First-principles data

CH₂NC adsorbed on η2-CuAl(001) terminated by Al and Cu (axes b < c < a) was studied in rev-vdW-DF2, where its sum of net atomic Bader charges over the adsorbate equals -2.00 e, its ΔΦ upon adsorption (1 adsorbate per 1.23 nm²) equals 0.05 eV and its highest adsorbate normal-mode frequency (harmonic approximation) equals 3011 cm⁻¹.
Within HSE06, a vanadium-for-Al substitution in alpha-aluminum fluoride (space group R3̄c) (remark: a further charge may be stable; this method missed its lab check) is found to have a minimum stable charge q_min of -1 e.